Calculated properties

Fe_4 cluster on the clean TiN(100) surface, best structure from the search, no reaction with the substrate / RPBE (remark: the same calculation in r2SCAN+rVV10 missed its lab check; its magnetic state differs between methods) / per-atom dissociation energy of the supported cluster into isolated adatoms 0.95 eV / energy cost of splitting off one atom as an isolated adatom 1.66 eV / E/atom above the bulk metal 1.47 eV / average energy per atom needed to remove all atoms of the cluster from the surface to vacuum as free atoms 2.80 eV / reaction energy for dissociation into adsorbed fragments of 2 and 2 atoms 1.67 eV
gaseous InH(NEtMe), name: (ethylmethylamido)hydridoindium / ωB97M-V//ωB97X-D3(BJ) / indium 5p content of the orbital vacated by vertical electron removal 40 % / indium 5s content of the orbital vacated by vertical electron removal 29 % / hydrogen 1s content of the orbital vacated by vertical electron removal 15 % / nitrogen 2p content of the orbital vacated by vertical electron removal 6 % / portion of the vertically ionised orbital falling outside the shells occupied in the free atoms 7 % / root-mean-square radius of the orbital emptied on vertical ionisation 1.9 Å
Co_1 on clean GaAs(110) / transition-state theory on PBEsol with r2SCAN+rVV10's prefactor (remark: the same calculation in r2SCAN+rVV10 missed its lab check on barriers; it lies within the top layers, so is no ordinary adatom; assumes that the spin changes freely along the path) / jump rate per path along the easiest diffusion direction at 25 °C 17 s⁻¹ / jump rate per path along the easiest diffusion direction at 100 °C 3100 s⁻¹ / jump rate per path along the easiest diffusion direction at 250 °C 1.2e+06 s⁻¹ / jump rate per path along the easiest diffusion direction at 400 °C 3.3e+07 s⁻¹
gaseous Sn(OtBu), name: (tert-butoxo)tin / binary-encounter-Bethe (BEB) theory on Hartree-Fock orbitals with an ωB97M-V threshold (remark: not checked against measurements) / Maxwellian EII rate coefficient at kT_e = 2 eV 1.3e-15 m³/s / Maxwellian EII rate coefficient at kT_e = 3 eV 6.3e-15 m³/s / Maxwellian EII rate coefficient at kT_e = 5 eV 2.9e-14 m³/s / Maxwellian EII rate coefficient at kT_e = 10 eV 1.3e-13 m³/s
diamond cubic Si, C at an interstitial site, charge -1, Cs symmetry, atom: the defect's C, with 3 Si as neighbours / r2SCAN meta-GGA / highest single-atom vibrational wavenumber with all other atoms frozen 905 cm⁻¹ / Einstein-oscillator wavenumber ν̃_E for one atom vibrating along its second-stiffest axis in an otherwise rigid lattice 753 cm⁻¹ / lowest vibrational wavenumber from the single-atom partial Hessian (all other atoms frozen) 212 cm⁻¹
otherwise H-covered 4H-SiC(0001) with bilayer steps, reaction B(CH3)3(g) → B(CH3)2* + CH3* (dissociative adsorption; B(CH3)2 goes to the C atom and CH3 to the Si atom) at an atom of a step's edge and a top atom bonded to it (bare C and bare Si), 2.62 nm² cell / rev-vdW-DF2//r2SCAN+rVV10 (remark: not checked against measurements) / pre-reaction adsorption energy, negative when bound -0.45 eV / E_rxn (product vs. separated reactants) -2.33 eV
gas-phase dissociative ionization e⁻ + SnH2(NMe2)2 → SnH2(NMe2) + NMe2⁺ + 2 e⁻ / ωB97M-V//ωB97X-D3(BJ) (remark: not checked against measurements; a ground state's spin is unsure; the ion is taken intact, though it has a lower isomer) / thermochemical onset at 0 K 11.28 eV
gaseous CoCl(CO)2⁺, cation of: dicarbonylchlorocobalt / ωB97M-V//ωB97X-D3(BJ) / ground-state spin multiplicity (2S + 1) 4
dissociative attachment process e + SbOBr → O⁻ + SbBr in the gas phase / PBE0-D3(BJ)//ωB97X-D3(BJ) (remark: not checked against measurements) / thermochemical onset at 0 K 2.85 eV
amorphous InGaZnO4, O atom (of a hydroxyl; neighbours Zn at 2.02 Å (which has 5 O), Zn at 2.06 Å (5 O), In at 2.22 Å (6 O); H at 0.973 Å; 0.97 Å from the defect) at interstitial H (charge -1; as a hydroxyl; nearest metals Zn at 2.4 Å, Zn at 2.5 Å, Ga at 2.5 Å, Ga at 2.5 Å and In at 2.8 Å) / HSE06 ΔSCF on r2SCAN geometries (remark: a learned potential made the glass; metals trap two of the electrons, and in HSE06 such forms are almost never as stable as charge +1; without the cell's charged background, about 0.2 eV higher per unit of positive charge) / O 1s core-level shift (CLS) from the mean O binding energy in the pristine film 1.01 eV
amorphous hydrogenated silicon carbonitride (a-SiCN:H) containing 39 at.% hydrogen (Si36N22C28H54 model), reaction Si-H + HCl → Si-Cl + H2 of one molecule with one Si-H bond, at a representative 1.49 Å Si–H bond, with the attacked Si coordinated by 1 H, 2 N and 1 C, and the leaving H by 1 Si / transition-state theory on r2SCAN+rVV10 (remark: not checked against measurements; the glass is a bond-switching model; no tunnelling or back reaction) / lg A at 900 °C (prefactor A in s⁻¹, incl. ZPVE contribution) 13.8
rhombohedral Bi2Te3 [R-3m], interstitial Al / HSE06 + a hydrogenic model with r2SCAN's band mass (remark: a lower state may be missing; spin-orbit coupling matters here, and is left out; this method missed its lab check) / donor level (+/0) above Ev 0.83 eV / donor ionization energy (+/0) 0.00 eV
Cu(100) with a terrace Cl density of 1.0 per nm², etch step *CuCl + *Cl → CuCl2(g) (the Cu is an adatom, and takes Cl from the terrace), periodic surface cell, 1.01 nm² in area / RPBE//r2SCAN+rVV10 (remark: not checked against measurements; a higher saddle may lie on the way; the open-shell product is less sure) / overall activation energy with desorption included, taken as the largest climb from any state to a later one 2.21 eV
polar orthorhombic (Pca21) ZrO2 with Sc on 18.8% of the cation sites and compensating vacancies on 4.69% of the O sites, zero external stress, random alloy modelled by one Zr26Sc6O61 SQS / r2SCAN+rVV10 (remark: not checked against measurements; a more distorted form of the stress-free polar phase is lower) / polycrystalline bulk modulus in the Hill approximation 194 GPa / isotropic aggregate shear modulus, (GV + GR)/2 75 GPa
SiO2 on Si(001) under 1.5% biaxial compression, Si atom (bonded to 4 O at 1.61 to 1.62 Å; 5.9 Å into the amorphous SiO2 from the interface) in a stack / HSE06 hybrid DFT (remark: one small model of the interface) / q_IAO(Si) in the ground state 1.85 e
fcc Al(111) with 16.3 O atoms per nm², deposited at random and annealed, mean of 2 samples, 111 Å² surface cell / r2SCAN + Boltzmann transport (remark: this method missed its lab check) / 1 - p (0 for a specular surface) 0.825 / resistivity increase due to surface scattering times film thickness, per surface, for thick films 7.81 μΩ cm nm
Y/V co-substituted ZrO2 (monoclinic, P21/c) with cation fractions of 9.38% and 9.38%, respectively, zero external stress, random alloy modelled by one Zr26Y3V3O64 SQS / r2SCAN+rVV10 / mean BEC of Y 3.97 e / mean BEC of Zr 5.37 e / mean BEC of V 5.58 e / mean BEC of O -2.63 e
amorphous SiO2 with 4.1 OH per nm², reaction [C2H3O2]* + Ru(EtCp)(dmpd) → dmpd* + [C2H3O2]Ru(EtCp) (Ru(EtCp)(dmpd) = (2,4-dimethylpentadienyl)(ethylcyclopentadienyl)ruthenium) at a full inhibitor layer of acetic acid (bound by AcOH + OH* → C2H3O2* + H2O; 3.4 per nm²), less one molecule per cell,, 1.45 nm² cell, gas at 10 Pa / transition-state theory on HSE06-D3(BJ)//r2SCAN+rVV10 (remark: not checked against measurements; a higher saddle may lie on the way; from a constrained structure, not a true saddle; one patch of a glass that a learned potential made; the slab has a lower form; with estimated vibrations) / log10(r_net / s⁻¹) per site at 150 °C, competing reactions neglected -45.9 / log10(r_net / s⁻¹) per site at 250 °C, competing reactions neglected -37.4 / log10(r_net / s⁻¹) per site at 350 °C, competing reactions neglected -31.6
Langmuir–Hinshelwood step CH* + O* → C* + OH* on Pt(111) / rev-vdW-DF2 (remark: not checked against measurements) / reaction energy with each species adsorbed separately 0.48 eV
O interstitial in amorphous In-Ga-Zn-O (In:Ga:Zn = 10:1:1), site that forms a peroxide in charge state 0, with one O bonded to In at 2.28 and 2.28 Å and the other to Ga at 1.92 Å and In at 2.23 and 2.60 Å / r2SCAN meta-GGA (remark: a learned potential made the glass; not checked against measurements, and a related check on crystals missed; the RPA puts such levels lower in energy; one site in one model; includes a lasting rearrangement of the glass) / transition level (0/2-) below Ec 0.47 eV
NH3-induced Si–Si bond scission in the silicon model cluster SiH2(SiH3)–SiH3 in the aqueous phase, direct mechanism with no adduct intermediate, 3 additional explicit waters, etchant concentration 1 mol/L / LC-ωPBE-D3(BJ)/SMD//B3LYP-D4 (remark: this method missed its lab check) / Gibbs free energy of association of the separated reactants into the reactant complex at 25 °C 30.8 kJ mol⁻¹ / G(TS1) − G(separated reactants) for Si-N formation and Si-Si cleavage at 25 °C 155.8 kJ mol⁻¹ / free energy at 25 °C of the bond-cleaved intermediate with a new group on the centre, relative to the isolated reactants 151.5 kJ mol⁻¹ / Gibbs free energy of TS2 (2 H transfers) relative to the separated reactants at 25 °C 157.4 kJ mol⁻¹ / Gibbs energy ΔG of the post-reactive complex relative to the reactants at infinite separation (25 °C) -17.3 kJ mol⁻¹
surface dissociation step CH3CHCHC* + * → CH3CCHC* + H* on Ni/Si-terminated NiSi(111) / optB88-vdW//rev-vdW-DF2 (remark: not checked against measurements) / reaction energy with each species adsorbed separately -0.46 eV
near-interface Si dangling-bond defect (two Ge neighbors, one O neighbor) in HfO2/SiO2/strained Si0.75Ge0.25(001) (lattice-matched in plane to Si), 0.4 Å into the Si0.75Ge0.25 from interface 4, the lower (001) face of Si0.75Ge0.25 against SiO2, total charge 0, reaction: Si-H + HF → Si-F + H2 / HSE06 hybrid DFT (remark: one path at one site in one model; the molecule starts bonded to another atom; an end point may not be fully relaxed; the products have a lower arrangement; not checked against measurements) / total-energy change from initial to final state -0.69 eV
CH3C(C)CHCCH2 adsorbed on Ru(0001) / optB88-vdW//rev-vdW-DF2 (remark: the same calculation in rev-vdW-DF2 missed its lab check) / energy of formation from CH4(g) and H2(g) 4.53 eV